Compound  Case  Theory  Remark  Result
amorphous SiO2 with 4.1 OH per nm²  reaction O-H* + MoO2Cl2 → O-MoO2Cl* + HCl at a full inhibitor layer of butanoic acid (bound by nPrCOOH + OH* → C4H7O2* + H2O; 3.4 per nm²), less one molecule per cell,, 1.45 nm² cell  rev-vdW-DF2//r2SCAN+rVV10  not checked against measurements; one patch of a glass that a learned potential made; the slab has a lower form  transition-state energy referenced to the reactants at infinite separation -0.13 eV; energy barrier with respect to the adsorbed state 0.51 eV; reaction energy to the adsorbed products, relative to the separated reactants -0.28 eV; ΔE, separated reactants → separated products -0.10 eV
clean Ru(0001) surface  reaction C3H8ClSi* + H2O → SiMe3Cl + OH* at a full inhibitor layer of chlorotrimethylsilane (bound by SiMe3Cl → SiC3H8Cl* + ½ H2; 1.9 per nm²), supercell area of 1.57 nm²  rev-vdW-DF2//r2SCAN+rVV10  r2SCAN+rVV10 missed its lab check on layers' densities and losses; a barrierless path may exist; some of the layer's molecules broke further as it was packed; the reference surface relaxed to a lower form; the surface rearranged as it relaxed  transition-state energy referenced to the reactants at infinite separation 0.86 eV
clean W(110) surface  reaction [C7H5O]* + MoCl5 → Cl* + [C7H5O]MoCl4* at a full inhibitor layer of benzaldehyde (bound by benzaldehyde → C7H5O* + ½ H2; 2.0 per nm²), supercell area of 1.48 nm²  rev-vdW-DF2//r2SCAN+rVV10  not checked against measurements  transition-state energy referenced to the reactants at infinite separation -0.80 eV; energy barrier with respect to the adsorbed state 0.99 eV; reaction energy to the adsorbed products, relative to the separated reactants -1.93 eV
amorphous Si3N4 film surface with NH2 and NH site densities of 4.3 and 4.3 nm⁻², respectively  reaction [C5H7O2]* + Hf(NMe2)4 → NMe2* + [C5H7O2]Hf(NMe2)3 (Hf(NMe2)4 = tetrakis(dimethylamido)hafnium) at a full inhibitor layer of acetylacetone (enol) (bound by Hacac + NH2* → C5H7O2* + NH3; 3.4 per nm²), less one molecule per cell,, supercell area of 1.16 nm²  ωB97M-V//r2SCAN+rVV10  not checked against measurements; from a constrained structure, not a true saddle; its edge-sharing tetrahedra may be unusually reactive; one patch of a glass that a learned potential made; the slab has a lower form  transition-state energy referenced to the reactants at infinite separation 2.80 eV; energy barrier with respect to the adsorbed state 3.91 eV